DFT results

Pd5AgAu2 (Cmmm) | r²SCAN | average distance from Au to its 12 nearest neighbors: 2.817 Å
TiW2 (I4/mmm, #139), (110)-oriented surface, t_film = 11.1 Å | HSE12s | computed band-gap energy: 0.0 eV